Calculated properties

Task: estimate the MACE-MPA-0 (machine-learned potential) result for SrSnO3 (space group Pm-3m) (on the lattice of SrRuO3).
Answer: longitudinal sound velocity vl (polycrystalline) 7.508 km s⁻¹, isotropic aggregate VS 4.101 km s⁻¹ and Debye temperature (elastic) 584.9 K

Task: estimate the MACE-MPA-0 (machine-learned potential) result for zinc-blende BeSe (space group F-43m).
Answer: longitudinal sound velocity vl (polycrystalline) 6.008 km s⁻¹, isotropic aggregate VS 3.376 km s⁻¹ and Debye temperature (elastic) 428.6 K

Q: What does SevenNet-l3i5+D3(BJ) (machine-learned potential) give for TiSiO4 (titanium orthosilicate) (space group F-43m)?
A: The longitudinal sound velocity vl (polycrystalline) is 8.612 km s⁻¹, the isotropic aggregate VS is 3.556 km s⁻¹ and the Debye temperature (elastic) is 435.4 K.

Task: estimate the EAM (force field) result for Ni (nickel).
Answer: longitudinal sound velocity vl (polycrystalline) 5.730 km s⁻¹, isotropic aggregate VS 3.092 km s⁻¹ and Debye temperature (elastic) 463.4 K
Measurements on it find a longitudinal speed of sound of 5810 m/s (fcc, 293 K), a transverse speed of sound of 3 km/s (approximate) and a Debye temperature of 440 K (calorimetric, fit at T near theta/2).